DFT results

A surface Zn atom (bonded to 3 O, and to C of the adsorbate; 1.0 Å below the adsorbate-free surface's top heavy atom) beside reacted GaEt3 (split into C4H10Ga (on O) and C2H5 (on Zn)) on hydroxylated wurtzite ZnO(0001) (5.6 bridging OH/nm²) (surface concentration Γ = 0.92 nm⁻²) was studied in PBEsol ΔSCF on r2SCAN+rVV10 geometries (remark: its lab check passed, but had no case like this; the slab has an unscreened polarization field; the slab's own field lowers the top's lines by roughly 0.2 eV against the substrate's; other products may be lower), where its Zn 2p3/2 BE shift from the substrate signal equals -0.12 eV.